First-principles data

Q: What does GFN1-xTB (tight binding) give for zinc blende aluminium phosphide (-0.8% biaxial strain parallel to (110))?
A: The cell volume per atom is 21 Å³ per atom.

Q: What does PET-MAD-S 1.6 (machine-learned potential) give for AlBP₂ in R3m (+1.6% strain along the [0001] axis, no transverse cell relaxation) (remark: without LO-TO splitting)?
A: The highest Γ-point phonon frequency is 690 1/cm.

Task: estimate the DFT (PBEsol) result for Cd₂STe in R3m.
Answer: shear modulus (VRH average) 15.04 GPa, VRH-averaged elastic modulus E 40.91 GPa, elastic constant C11 73.19 GPa, elastic constant C12 37.11 GPa, elastic constant C13 34.53 GPa and elastic constant C33 80.20 GPa

Q: What does DFT (PBEsol) give for base-centered orthorhombic (BCO) nickel titanium?
A: The calculated energy gap is 0.0 eV.
Measurements on TiNi (phase not stated) find a band gap of 0 eV (metallic, no gap).